{"formula": "α-cristobalite SiO2(101) with 4.9 ≡Si-OH per nm² (one OH per surface Si bearing it)", "case": "etch step (*O)2(*S)SiF + HF(g) + NH3(g) → (*O)(*S)SiF2 + *OH + NH3(g) (HF breaking the Si-O back bond, with NH3 as the proton's relay; S in place of one of the site's O neighbours), lateral cell area of 1.63 nm²", "xc": "r2SCAN+rVV10", "remark": "this method missed its lab check on barriers; a higher saddle may lie on the way; the saddle covers only a later part of the step", "activation energy Ea, referenced to the adsorbed state [eV]": 1.19, "TS energy relative to separated reactants [eV]": -0.56}
{"formula": "germanium (100)-(2×1) with a single bromine on each dimer atom", "case": "etch step (*Ge)2(*GeBr)GeBr + Cl(g) → (*Ge)2GeBrCl + *GeBr• (Cl• breaking the Ge-Ge dimer bond), lateral cell area of 1.28 nm²", "xc": "r2SCAN+rVV10", "remark": "this method missed its lab check on barriers; a barrierless path may exist; its electronic state is in doubt; semilocal DFT tends to lower or remove radicals' barriers", "ETS − EIS [eV]": 0.04, "overall barrier (largest rise from any state to a later one) [eV]": 0.04}